With RPA@r2SCAN, we obtain for TiRuGe [P-6m2] a formation energy of -0.48 eV atom⁻¹.
With HLE17, we obtain for NaHg2GaTe4 [I-42m] a calculated energy band gap of 0.55 eV.
Calculations on ZrPdSi2 [R-3m] with HSE06 hybrid DFT (remark: without LO-TO splitting) yield a highest phonon wavenumber at q = 0 (without LO–TO splitting) of 328 cm⁻¹.
With LAK, we obtain for Ti2WMoC4 [P2/m] a density of electronic states g(E) within roughly 0.2 eV on either side of the Fermi level of 0.291 states/eV per atom.
Calculations on Rb2MgSiO4 [I-42m] with DFT (PBEsol) yield a calculated energy band gap of 3.73 eV.
With r2SCAN meta-GGA, we obtain for ZrIrCoAl [F-43m] (-1.2% biaxial strain in the (001) plane) a net magnetization of 0.25 Bohr magnetons per atom.
With r2SCAN meta-GGA, we obtain for NbWCuAl3 [R3m] (remark: without LO-TO splitting) a highest phonon wavenumber at q = 0 (without LO–TO splitting) of 569 cm⁻¹.
Calculations on InGaAl2Sb4 [Amm2] with DFT (PBEsol) yield a K_0 of 50 GPa.